Relaxed structures from a DFT study of Ti(OiPr)4 adsorbed on fluorinated monoclinic ZrO2(-111), with 18.0 F per nm²

They can include metastable forms and reference structures, such as a clean host or a free molecule. Learned potentials proposed many of the starting structures, and made any amorphous part.

A slab (C12F64H28O68TiZr48), relaxed in r2SCAN+rVV10 with the first 64 atoms held:
221
Lattice="14.6517 0 0 -6.0015 12.1076 0 0 0 35" pbc="T T F"
F -1.188 3.018 5
F 6.138 3.018 5
F -4.189 9.071 5
F 3.137 9.071 5
F 3.344 3.913 5.579
F 10.669 3.913 5.579
F 0.343 9.966 5.579
F 7.669 9.966 5.579
F 3.648 1.282 5.81
F 10.974 1.282 5.81
F 0.647 7.336 5.81
F 7.973 7.336 5.81
F 1.18 2.117 5.916
F 8.506 2.117 5.916
F -1.821 8.17 5.916
F 5.505 8.17 5.916
F -1.558 5.227 6.113
F 5.767 5.227 6.113
F -4.559 11.281 6.113
F 2.767 11.281 6.113
F 6.365 0.936 6.454
F 13.691 0.936 6.454
F 3.365 6.99 6.454
F 10.69 6.99 6.454
Zr -0.658 3.302 6.788
Zr 6.668 3.302 6.788
Zr -3.659 9.356 6.788
Zr 3.667 9.356 6.788
O 1.018 4.455 6.852
O 8.344 4.455 6.852
O -1.983 10.508 6.852
O 5.343 10.508 6.852
Zr 2.614 3.014 7.079
Zr 9.94 3.014 7.079
Zr -0.387 9.068 7.079
Zr 6.939 9.068 7.079
Zr 4.585 0.244 7.25
Zr 11.911 0.244 7.25
Zr 1.585 6.298 7.25
Zr 8.91 6.298 7.25
F 4.723 2.578 7.526
F 12.049 2.578 7.526
F 1.722 8.632 7.526
F 9.048 8.632 7.526
Zr 0.621 0.079 7.721
Zr 7.947 0.079 7.721
Zr -2.38 6.133 7.721
Zr 4.946 6.133 7.721
F 2.638 0.884 7.911
F 9.964 0.884 7.911
F -0.362 6.938 7.911
F 6.963 6.938 7.911
O 3.226 4.962 7.962
O 10.552 4.962 7.962
O 0.225 11.016 7.962
O 7.551 11.016 7.962
O 0.502 2.165 8.222
O 7.828 2.165 8.222
O -2.498 8.219 8.222
O 4.827 8.219 8.222
O -1.274 4.549 8.47
O 6.051 4.549 8.47
O -4.275 10.602 8.47
O 3.051 10.602 8.47
O 4.808 0.62 9.235
O 12.161 0.627 9.193
O 1.832 6.681 9.176
O 9.172 6.676 9.18
O 2.832 2.83 9.529
O 10.223 2.883 9.511
O -0.144 8.96 9.536
O 7.189 8.972 9.486
O 0.347 0.143 9.838
O 7.663 0.128 9.845
O -2.645 6.192 9.833
O 4.67 6.217 9.819
Zr 2.846 4.944 10.09
Zr 10.147 4.978 10.109
Zr 7.119 11.058 10.128
O 8.247 4.289 10.225
Zr -0.203 11.088 10.185
Zr 8.274 2.183 10.311
O 0.899 4.278 10.26
Zr -2.04 8.229 10.337
Zr 5.285 8.243 10.34
O -2.103 10.361 10.337
O 5.204 10.369 10.254
Zr 0.958 2.177 10.356
Zr -1.086 4.747 10.522
Zr 6.217 4.766 10.543
Zr -4.106 10.82 10.526
Zr 3.214 10.806 10.534
O -1.051 2.619 10.607
O 6.297 2.617 10.597
O -4.048 8.695 10.588
O 3.271 8.676 10.631
Zr 1.351 7.973 10.724
Zr 8.67 7.999 10.698
Zr 11.682 1.93 10.757
Zr 4.371 1.957 10.852
O 9.818 0.742 11.041
O -0.483 6.774 11.041
O 6.829 6.854 10.991
O 2.456 0.742 11.146
O 4.359 4.029 11.158
O 8.621 10.107 11.348
O 11.641 4.044 11.383
O 1.3 10.089 11.4
O 2.297 6.244 11.613
O 9.687 6.323 11.64
O 12.609 0.236 11.696
O 5.335 0.285 11.79
O 8.425 2.386 12.391
O -1.773 8.437 12.415
O 5.62 8.613 12.397
O 1.147 2.482 12.514
O -0.601 4.718 12.621
O 6.968 4.915 12.554
O -3.733 10.733 12.65
F 4.636 6.262 12.744
O 3.62 10.824 12.658
O 11.253 2.001 12.927
F -2.756 6.106 12.896
O 1.021 7.936 12.926
O 8.332 8.033 12.865
F 0.117 0.031 12.998
Zr 9.515 0.809 13.143
O 3.839 1.961 13.095
Zr 6.59 6.878 13.143
Zr 2.175 0.742 13.247
Zr -0.695 6.786 13.165
F 1.499 12.105 13.187
F 2.968 4.431 13.293
F 9.79 4.401 13.325
Zr 2.733 6.628 13.506
F -0.427 10.409 13.512
Zr 9.919 6.713 13.575
Zr 8.992 9.956 13.606
F 6.884 10.548 13.558
Zr 12.851 0.711 13.686
Zr 11.889 3.994 13.692
Zr 1.676 9.902 13.693
Zr 5.538 0.715 13.834
O 3.267 8.502 13.927
O -1.22 2.605 14.049
O 6.13 2.634 14.001
Zr 7.824 3.697 13.971
O -4.096 8.536 14.01
Zr -2.402 9.641 14.041
Zr 0.489 3.593 14.129
Zr 4.889 9.716 14.095
F -2.242 11.821 14.333
F 0.989 5.784 14.373
F 5.055 12.051 14.403
F 8.169 6.105 14.491
Zr 4.38 3.654 14.701
F 1.124 1.564 14.8
F 8.806 1.799 14.752
F 5.897 5.018 14.78
F -1.318 5.083 14.809
F -1.422 7.79 14.768
F 5.791 7.806 14.765
F -4.523 11.137 14.857
F 10.884 5.709 15.025
F 2.991 10.808 14.983
F 3.561 5.814 15.169
F 8.287 9.233 15.239
F 11.176 3.16 15.266
F 2.366 3.451 15.267
F 0.961 9.117 15.288
F 13.515 0.136 15.399
F 0.351 11.97 15.375
F 4.436 1.742 15.504
F 8.106 3.951 15.858
F -2.283 9.826 15.935
F 5.343 9.962 15.921
O 0.408 3.676 16.42
H -1.633 3.5 16.466
H 6.093 3.479 16.771
O 4.072 3.878 16.785
H -5.392 12.03 16.902
H -0.982 5.865 17.022
H 5.67 5.937 17.077
H 3.131 0.011 17.206
C -0.844 3.711 17.183
Ti 2.17 3.4 17.308
C 5.348 3.841 17.494
H -0.725 1.634 17.747
O 2.259 1.742 17.808
C -1.061 5.085 17.777
H 3.019 6.684 17.754
H -4.717 10.652 17.758
C -4.895 11.727 17.819
C 5.746 5.24 17.911
C 2.435 0.323 17.993
H 5.09 1.846 18.23
C -0.869 2.605 18.218
H -2.063 5.134 18.208
H 6.783 5.229 18.249
H 1.332 6.964 18.232
C 5.293 2.841 18.623
H -0.338 5.275 18.569
C 2.345 6.803 18.605
H 12.806 2.605 18.705
H 5.117 5.598 18.727
H -5.548 11.926 18.671
O 2.081 4.411 18.752
H -0.109 2.75 18.99
H 6.254 2.822 19.138
H 2.651 7.694 19.157
H 4.516 3.109 19.343
C 3.031 0.067 19.363
H 4.001 0.544 19.489
C 2.396 5.583 19.505
H -2.842 11.099 19.493
H 3.421 5.434 19.868
H 2.353 0.43 20.138
H 0.447 5.865 20.406
C 1.476 5.671 20.708
H 1.505 4.745 21.282
H 1.8 6.49 21.352

A slab (C12F64H28O68TiZr48), relaxed in r2SCAN+rVV10 with the first 64 atoms held:
221
Lattice="14.6517 0 0 -6.0015 12.1076 0 0 0 35" pbc="T T F"
F -1.188 3.018 5
F 6.138 3.018 5
F -4.189 9.071 5
F 3.137 9.071 5
F 3.344 3.913 5.579
F 10.669 3.913 5.579
F 0.343 9.966 5.579
F 7.669 9.966 5.579
F 3.648 1.282 5.81
F 10.974 1.282 5.81
F 0.647 7.336 5.81
F 7.973 7.336 5.81
F 1.18 2.117 5.916
F 8.506 2.117 5.916
F -1.821 8.17 5.916
F 5.505 8.17 5.916
F -1.558 5.227 6.113
F 5.767 5.227 6.113
F -4.559 11.281 6.113
F 2.767 11.281 6.113
F 6.365 0.936 6.454
F 13.691 0.936 6.454
F 3.365 6.99 6.454
F 10.69 6.99 6.454
Zr -0.658 3.302 6.788
Zr 6.668 3.302 6.788
Zr -3.659 9.356 6.788
Zr 3.667 9.356 6.788
O 1.018 4.455 6.852
O 8.344 4.455 6.852
O -1.983 10.508 6.852
O 5.343 10.508 6.852
Zr 2.614 3.014 7.079
Zr 9.94 3.014 7.079
Zr -0.387 9.068 7.079
Zr 6.939 9.068 7.079
Zr 4.585 0.244 7.25
Zr 11.911 0.244 7.25
Zr 1.585 6.298 7.25
Zr 8.91 6.298 7.25
F 4.723 2.578 7.526
F 12.049 2.578 7.526
F 1.722 8.632 7.526
F 9.048 8.632 7.526
Zr 0.621 0.079 7.721
Zr 7.947 0.079 7.721
Zr -2.38 6.133 7.721
Zr 4.946 6.133 7.721
F 2.638 0.884 7.911
F 9.964 0.884 7.911
F -0.362 6.938 7.911
F 6.963 6.938 7.911
O 3.226 4.962 7.962
O 10.552 4.962 7.962
O 0.225 11.016 7.962
O 7.551 11.016 7.962
O 0.502 2.165 8.222
O 7.828 2.165 8.222
O -2.498 8.219 8.222
O 4.827 8.219 8.222
O -1.274 4.549 8.47
O 6.051 4.549 8.47
O -4.275 10.602 8.47
O 3.051 10.602 8.47
O 4.827 0.624 9.198
O 12.132 0.624 9.226
O 1.838 6.662 9.195
O 9.168 6.687 9.171
O 10.159 2.835 9.512
O 2.894 2.879 9.528
O -0.133 8.963 9.501
O 7.183 8.971 9.515
O 0.342 0.138 9.839
O 7.667 0.133 9.835
O -2.656 6.217 9.823
O 4.678 6.188 9.834
Zr 10.164 4.949 10.091
Zr 2.831 4.966 10.123
Zr -0.206 11.056 10.132
Zr 7.121 11.095 10.17
Zr 0.94 2.188 10.326
Zr 8.282 2.167 10.321
O 0.921 4.287 10.251
O 8.223 4.284 10.254
Zr -2.035 8.24 10.345
Zr 5.284 8.234 10.321
O -2.118 10.368 10.267
O 5.222 10.36 10.333
Zr 6.232 4.743 10.522
Zr -4.107 10.822 10.534
Zr 3.213 10.802 10.524
O -1.049 2.624 10.585
O 6.278 2.622 10.584
Zr -1.118 4.761 10.551
O -4.05 8.688 10.628
O 3.272 8.681 10.577
Zr 1.345 7.979 10.724
Zr 8.686 7.998 10.694
Zr 4.361 1.935 10.781
Zr 11.678 1.966 10.842
O -0.5 6.841 11.008
O 6.846 6.799 11.004
O 9.79 0.711 11.119
O 2.482 0.757 11.07
O 11.659 4.035 11.177
O 4.335 4.038 11.39
O 1.293 10.09 11.362
O 8.629 10.113 11.373
O 9.617 6.262 11.617
O 5.291 0.236 11.699
O 2.398 6.298 11.679
O 12.673 0.303 11.768
O 1.017 2.357 12.427
O 8.506 2.47 12.417
O 5.532 8.442 12.4
O -1.73 8.583 12.41
O 6.777 4.791 12.63
O -0.373 4.895 12.567
O 3.594 10.706 12.653
O -3.722 10.823 12.665
F -2.725 6.223 12.787
O 1.013 7.996 12.887
O 8.36 7.99 12.882
F 7.457 0.015 13.014
O 3.908 1.994 12.96
F 4.621 6.05 12.986
O 11.142 1.941 13.069
Zr 6.657 6.839 13.113
F 0.146 0 13.201
Zr 9.509 0.708 13.221
Zr 2.17 0.815 13.172
Zr -0.749 6.853 13.162
F 10.082 4.399 13.346
F 2.475 4.335 13.425
Zr 10.031 6.658 13.506
F 6.881 10.407 13.481
Zr 2.616 6.647 13.617
Zr 1.668 9.922 13.625
F -0.442 10.519 13.559
Zr 5.528 0.692 13.693
Zr 8.99 9.932 13.675
Zr 12.828 0.759 13.787
Zr 4.615 3.925 13.826
O 6.211 2.549 13.863
Zr 7.944 3.618 13.971
Zr 0.416 3.674 14.022
O -4.077 8.515 13.962
O 3.236 8.492 14.034
Zr 4.919 9.628 14.051
Zr -2.444 9.715 14.101
O -1.314 2.655 14.164
F 5.086 11.826 14.323
F 8.268 5.909 14.384
F -2.275 12.027 14.412
F 0.841 6.077 14.509
F 5.897 7.752 14.75
F 8.55 1.663 14.754
F 1.462 1.806 14.784
F -1.487 5.033 14.766
F -1.536 7.807 14.777
Zr 11.553 3.729 14.893
F 2.82 11.106 14.87
F 6.189 4.707 15.013
F -4.375 10.861 14.978
F 3.641 5.621 15.068
F 10.874 5.802 15.183
F 0.955 9.22 15.258
F 8.253 9.165 15.269
F 6.238 0.119 15.388
F 4.002 2.991 15.365
F 7.582 12.039 15.362
F 9.397 3.74 15.504
F 11.448 1.813 15.6
F 0.752 3.962 15.887
F 5.125 9.828 15.932
F -2.032 9.948 15.936
H 8.099 0.405 16.733
H -2.045 5.725 16.836
O 11.813 3.823 16.906
H 0.382 0.392 17.346
H 6.903 11.194 17.372
O 9.771 1.179 17.561
C -2.392 5.048 17.616
H 10.28 5.897 17.631
C 8.527 0.505 17.731
H 3.499 10.693 17.683
Ti 11.261 2.045 17.906
H -0.414 4.25 17.9
O 12.615 0.951 18.143
H 7.471 2.341 18.148
H -5.438 10.971 18.21
C 7.219 11.765 18.248
C 8.724 11.946 18.231
C 11.085 5.675 18.332
H 1.841 10.662 18.298
C 2.774 11.229 18.296
C -1.219 4.68 18.495
C 7.608 1.352 18.59
H 6.631 0.873 18.668
H -3.243 6.615 18.784
H -0.842 5.584 18.978
H 0.402 0.379 19.122
H 10.706 5.021 19.116
H -1.512 3.974 19.272
H 3.145 11.292 19.323
H 5.63 10.971 19.471
C 6.715 11.08 19.504
H 8.024 1.474 19.592
O 11.001 2.704 19.552
H 7.153 10.084 19.579
H 6.993 11.651 20.393
H 10.56 0.496 20.925
H 12.451 2.122 20.866
C 11.411 2.479 20.894
H 11.988 4.545 21.22
C 10.53 1.412 21.517
H 9.497 1.761 21.569
C 11.341 3.788 21.663
H 10.316 4.164 21.665
H 10.87 1.182 22.528
H 11.654 3.631 22.697

A slab (C12F64H28O68TiZr48), relaxed in r2SCAN+rVV10 with the first 64 atoms held:
221
Lattice="14.6517 0 0 -6.0015 12.1076 0 0 0 35" pbc="T T F"
F -1.188 3.018 5
F 6.138 3.018 5
F -4.189 9.071 5
F 3.137 9.071 5
F 3.344 3.913 5.579
F 10.669 3.913 5.579
F 0.343 9.966 5.579
F 7.669 9.966 5.579
F 3.648 1.282 5.81
F 10.974 1.282 5.81
F 0.647 7.336 5.81
F 7.973 7.336 5.81
F 1.18 2.117 5.916
F 8.506 2.117 5.916
F -1.821 8.17 5.916
F 5.505 8.17 5.916
F -1.558 5.227 6.113
F 5.767 5.227 6.113
F -4.559 11.281 6.113
F 2.767 11.281 6.113
F 6.365 0.936 6.454
F 13.691 0.936 6.454
F 3.365 6.99 6.454
F 10.69 6.99 6.454
Zr -0.658 3.302 6.788
Zr 6.668 3.302 6.788
Zr -3.659 9.356 6.788
Zr 3.667 9.356 6.788
O 1.018 4.455 6.852
O 8.344 4.455 6.852
O -1.983 10.508 6.852
O 5.343 10.508 6.852
Zr 2.614 3.014 7.079
Zr 9.94 3.014 7.079
Zr -0.387 9.068 7.079
Zr 6.939 9.068 7.079
Zr 4.585 0.244 7.25
Zr 11.911 0.244 7.25
Zr 1.585 6.298 7.25
Zr 8.91 6.298 7.25
F 4.723 2.578 7.526
F 12.049 2.578 7.526
F 1.722 8.632 7.526
F 9.048 8.632 7.526
Zr 0.621 0.079 7.721
Zr 7.947 0.079 7.721
Zr -2.38 6.133 7.721
Zr 4.946 6.133 7.721
F 2.638 0.884 7.911
F 9.964 0.884 7.911
F -0.362 6.938 7.911
F 6.963 6.938 7.911
O 3.226 4.962 7.962
O 10.552 4.962 7.962
O 0.225 11.016 7.962
O 7.551 11.016 7.962
O 0.502 2.165 8.222
O 7.828 2.165 8.222
O -2.498 8.219 8.222
O 4.827 8.219 8.222
O -1.274 4.549 8.47
O 6.051 4.549 8.47
O -4.275 10.602 8.47
O 3.051 10.602 8.47
O 4.827 0.626 9.197
O 12.13 0.618 9.229
O 1.838 6.664 9.194
O 9.169 6.686 9.174
O 10.159 2.833 9.514
O 2.89 2.883 9.522
O -0.132 8.965 9.502
O 7.189 8.968 9.527
O 0.346 0.138 9.839
O 7.661 0.133 9.831
O -2.656 6.217 9.825
O 4.68 6.19 9.833
Zr 10.166 4.942 10.09
Zr 2.828 4.97 10.122
Zr -0.206 11.058 10.131
O 8.22 4.282 10.245
Zr 7.121 11.102 10.184
Zr 0.938 2.191 10.323
Zr 8.284 2.167 10.318
O 0.919 4.291 10.263
Zr -2.034 8.241 10.346
Zr 5.287 8.235 10.322
O -2.12 10.368 10.264
O 5.222 10.359 10.336
Zr 6.232 4.741 10.517
Zr -4.105 10.823 10.532
Zr 3.213 10.803 10.522
O -1.046 2.629 10.583
O 6.278 2.62 10.589
Zr -1.122 4.763 10.556
O -4.051 8.685 10.635
O 3.275 8.68 10.581
Zr 1.346 7.982 10.723
Zr 8.688 7.99 10.698
Zr 4.359 1.938 10.775
Zr 11.685 1.955 10.854
O -0.499 6.845 11.012
O 6.849 6.791 11.008
O 9.776 0.707 11.111
O 2.483 0.765 11.067
O 11.659 4.033 11.177
O 4.33 4.042 11.385
O 1.295 10.095 11.362
O 8.636 10.115 11.386
O 9.615 6.235 11.629
O 5.28 0.237 11.696
O 2.394 6.302 11.678
O 12.707 0.296 11.777
O 1.016 2.36 12.426
O 8.515 2.496 12.42
O 5.552 8.444 12.401
O -1.729 8.592 12.409
O 6.76 4.771 12.624
O -0.389 4.907 12.588
O 3.596 10.708 12.655
O -3.726 10.838 12.664
F -2.712 6.216 12.799
O 1.015 8.005 12.885
O 8.364 7.983 12.889
F 7.457 0.045 12.987
O 11.151 1.904 13.008
O 3.918 2.006 12.959
F 4.618 6.064 12.976
Zr 6.66 6.826 13.11
Zr 9.516 0.71 13.217
Zr 2.174 0.828 13.166
Zr -0.744 6.873 13.166
F 0.15 0.007 13.29
F 2.48 4.345 13.419
F 10.153 4.362 13.418
Zr 10.05 6.661 13.51
F 6.897 10.429 13.518
Zr 2.616 6.665 13.614
Zr 1.674 9.939 13.624
F -0.438 10.53 13.557
Zr 5.531 0.7 13.686
Zr 9.011 9.931 13.653
Zr 12.815 0.774 13.837
Zr 4.617 3.943 13.812
O 6.215 2.562 13.892
O -4.064 8.517 13.941
Zr 7.938 3.621 13.971
Zr 0.428 3.685 14.017
O 3.242 8.506 14.024
Zr 4.935 9.629 14.046
Zr -2.439 9.729 14.118
O -1.308 2.682 14.154
F 8.282 5.87 14.342
F 5.073 11.815 14.332
F -2.27 12.04 14.41
F 0.847 6.085 14.511
F 8.586 1.695 14.76
F 1.496 1.83 14.782
F -1.533 7.826 14.778
F 5.921 7.751 14.751
Zr 11.572 3.75 14.943
F -1.477 5.04 14.857
F 2.784 11.16 14.858
F 6.167 4.779 14.987
F -4.331 10.813 14.988
F 3.635 5.64 15.065
F 10.862 5.866 15.202
F 0.965 9.217 15.25
F 8.267 9.199 15.265
F 6.25 0.13 15.376
F 4.016 3.023 15.368
F 13.524 0.019 15.464
F 11.447 1.828 15.513
F 9.393 3.769 15.577
F 0.763 3.957 15.89
F 5.073 9.789 15.932
F -1.986 9.97 15.941
H 7.821 7.251 16.378
H 6.851 2.415 16.482
H -1.284 3.18 16.772
H 8.451 0.534 17.046
O 11.49 4.03 16.957
O 8.6 5.641 17.325
C 7.969 6.92 17.409
C 6.589 2.549 17.533
H -1.039 5.525 17.472
H 5.995 6.06 17.511
C 12.736 3.564 17.588
H 9.849 7.961 17.612
H 5.675 1.979 17.703
H 6.389 3.604 17.724
Ti 9.699 4.373 17.884
H 11.899 1.623 18.012
C 8.117 0.607 18.081
C 6.611 6.77 18.064
H 6.098 7.734 18.066
C 8.879 7.906 18.111
H 8.431 8.9 18.085
C -1.215 4.747 18.213
H 1.261 12.047 18.201
O 8.862 2.869 18.259
C 7.715 2.033 18.406
C 12.433 2.42 18.528
H -0.247 4.427 18.601
H 8.922 0.275 18.737
H 13.371 2.014 18.911
H -1.817 5.153 19.026
H 6.72 6.424 19.096
H 9.036 7.61 19.15
H 11.836 2.766 19.374
O 10.336 4.937 19.445
H 7.42 2.104 19.462
H 9.712 2.755 20.844
C 10.445 4.792 20.851
H 8.472 3.983 21.137
H 11.484 4.495 21.054
H 10.836 6.9 21.097
C 9.508 3.703 21.343
H 9.142 6.436 21.335
C 10.177 6.134 21.507
H 9.623 3.566 22.419
H 10.344 6.069 22.583

A slab (C12F64H28O68TiZr48), relaxed in r2SCAN+rVV10 with the first 64 atoms held:
221
Lattice="14.6517 0 0 -6.0015 12.1076 0 0 0 35" pbc="T T F"
F -1.188 3.018 5
F 6.138 3.018 5
F -4.189 9.071 5
F 3.137 9.071 5
F 3.344 3.913 5.579
F 10.669 3.913 5.579
F 0.343 9.966 5.579
F 7.669 9.966 5.579
F 3.648 1.282 5.81
F 10.974 1.282 5.81
F 0.647 7.336 5.81
F 7.973 7.336 5.81
F 1.18 2.117 5.916
F 8.506 2.117 5.916
F -1.821 8.17 5.916
F 5.505 8.17 5.916
F -1.558 5.227 6.113
F 5.767 5.227 6.113
F -4.559 11.281 6.113
F 2.767 11.281 6.113
F 6.365 0.936 6.454
F 13.691 0.936 6.454
F 3.365 6.99 6.454
F 10.69 6.99 6.454
Zr -0.658 3.302 6.788
Zr 6.668 3.302 6.788
Zr -3.659 9.356 6.788
Zr 3.667 9.356 6.788
O 1.018 4.455 6.852
O 8.344 4.455 6.852
O -1.983 10.508 6.852
O 5.343 10.508 6.852
Zr 2.614 3.014 7.079
Zr 9.94 3.014 7.079
Zr -0.387 9.068 7.079
Zr 6.939 9.068 7.079
Zr 4.585 0.244 7.25
Zr 11.911 0.244 7.25
Zr 1.585 6.298 7.25
Zr 8.91 6.298 7.25
F 4.723 2.578 7.526
F 12.049 2.578 7.526
F 1.722 8.632 7.526
F 9.048 8.632 7.526
Zr 0.621 0.079 7.721
Zr 7.947 0.079 7.721
Zr -2.38 6.133 7.721
Zr 4.946 6.133 7.721
F 2.638 0.884 7.911
F 9.964 0.884 7.911
F -0.362 6.938 7.911
F 6.963 6.938 7.911
O 3.226 4.962 7.962
O 10.552 4.962 7.962
O 0.225 11.016 7.962
O 7.551 11.016 7.962
O 0.502 2.165 8.222
O 7.828 2.165 8.222
O -2.498 8.219 8.222
O 4.827 8.219 8.222
O -1.274 4.549 8.47
O 6.051 4.549 8.47
O -4.275 10.602 8.47
O 3.051 10.602 8.47
O 4.83 0.619 9.197
O 12.18 0.623 9.191
O 1.844 6.681 9.19
O 9.148 6.677 9.204
O 2.874 2.891 9.537
O 10.198 2.897 9.509
O -0.142 8.961 9.523
O 7.219 8.93 9.563
O 0.352 0.115 9.796
O 7.674 0.145 9.833
O -2.66 6.201 9.837
O 4.678 6.195 9.846
Zr 2.795 4.984 10.145
Zr 10.152 4.989 10.124
Zr 7.144 11.039 10.146
Zr -0.189 11.063 10.136
O 0.873 4.304 10.187
O 5.221 10.335 10.212
Zr 8.283 2.188 10.319
O 8.228 4.309 10.281
Zr -2.05 8.255 10.34
O -2.114 10.374 10.325
Zr 0.936 2.175 10.386
Zr 5.289 8.236 10.372
Zr -1.093 4.772 10.515
Zr 6.229 4.768 10.524
Zr -4.116 10.828 10.544
Zr 3.241 10.817 10.509
O -1.051 2.632 10.627
O 6.277 2.646 10.588
O -4.066 8.697 10.601
O 3.283 8.677 10.614
Zr 11.691 1.92 10.735
Zr 1.365 7.98 10.732
Zr 4.357 1.939 10.758
Zr 8.685 7.967 10.787
O 2.526 0.749 11.045
O 9.838 0.758 11.006
O -0.508 6.816 11.023
O 6.827 6.785 11.107
O 11.646 4.049 11.359
O 4.321 4.063 11.387
O 1.32 10.117 11.354
O 8.64 10.103 11.437
O 12.517 0.151 11.68
O 5.369 0.265 11.69
O 2.261 6.263 11.687
O 9.662 6.276 11.686
F 0.188 0.731 12.188
O 8.553 2.429 12.381
O 1.438 2.759 12.375
O -1.8 8.513 12.411
O 5.589 8.563 12.44
O -0.642 4.803 12.619
O 3.643 10.847 12.585
O 6.651 4.736 12.667
O -3.794 10.866 12.727
O 3.975 1.987 12.927
O 11.392 1.969 12.913
F 4.488 6.186 12.942
O 0.964 8.069 12.897
O 8.296 7.99 13.029
F 7.54 0.08 13.08
Zr 9.621 0.791 13.112
Zr 2.139 0.914 13.127
F -2.777 6.053 13.052
Zr -0.767 6.884 13.132
Zr 6.521 6.847 13.226
F 9.914 4.381 13.466
F -0.455 10.516 13.466
F 6.998 10.518 13.541
Zr 13.094 0.657 13.604
Zr 4.718 3.946 13.623
Zr 1.709 10.025 13.585
Zr 5.542 0.693 13.686
Zr 12.065 3.88 13.652
F 2.657 4.596 13.696
Zr 9.915 6.647 13.671
Zr 2.58 6.827 13.673
Zr 9.142 9.884 13.673
O 3.278 8.671 13.796
O -0.979 2.534 13.943
O -4.025 8.459 13.855
O 6.255 2.546 13.957
Zr 7.952 3.619 14.045
Zr 0.623 3.791 14.105
Zr -2.365 9.702 14.197
Zr 4.946 9.78 14.177
F -5.604 11.956 14.238
F 5.179 11.991 14.218
F 8.114 5.895 14.423
F 0.775 6.067 14.406
F -2.302 12.065 14.379
F 8.958 1.811 14.743
F 1.64 1.995 14.765
F 5.751 5.298 14.816
F -1.511 7.805 14.789
F 5.859 7.934 14.813
F -1.317 4.915 14.906
F 3.042 11.048 14.853
F 1.097 9.238 15.226
F -4.034 10.393 15.193
F 6.348 0.01 15.3
F 4.098 3.226 15.287
F 11.332 3.189 15.267
F 10.697 5.957 15.304
F 3.284 6.45 15.418
F 8.229 9.561 15.41
F 13.077 0.207 15.572
F 8.004 3.815 15.925
F -1.594 10.03 15.89
F 0.96 4.048 15.953
H 3.75 9.075 16.02
O 5.547 10.114 16.089
H 2.103 0.292 16.575
C 4.443 9.471 16.803
H 10.834 1.352 17.041
H 7.906 7.514 16.991
H 10.066 8.809 17.004
H 5.466 7.566 17.064
H 3.426 11.372 17.074
Ti 7.451 10.813 17.159
O -5.614 11.583 17.268
H 0.623 2.105 17.422
C 1.59 0.175 17.536
C 4.853 8.267 17.625
C 3.655 10.468 17.629
H 10.257 7.17 17.658
C 9.789 8.142 17.82
H 3.946 7.747 17.938
C 8.281 7.988 17.914
H 2.717 10.005 17.941
H 13.129 1.593 18.001
O 7.646 9.253 18.023
H -3.25 10.52 18.001
C 1.277 1.55 18.094
C 10.991 1.58 18.095
H 2.199 2.124 18.204
H 10.939 2.664 18.211
O 6.454 11.785 18.278
H 5.398 8.598 18.505
H 4.236 10.734 18.511
C -3.53 11.466 18.462
C 12.343 1.072 18.561
H 10.186 1.129 18.678
H 10.177 8.566 18.748
H -2.616 12.02 18.681
H 8.365 6.146 19.018
H 0.798 1.465 19.071
C 7.89 7.125 19.102
H 6.813 6.979 19.155
H -4.053 11.267 19.4
C 12.559 1.275 20.049
H 8.225 7.598 20.027
H 12.534 2.339 20.294
H 13.522 0.868 20.358
H 11.774 0.768 20.613
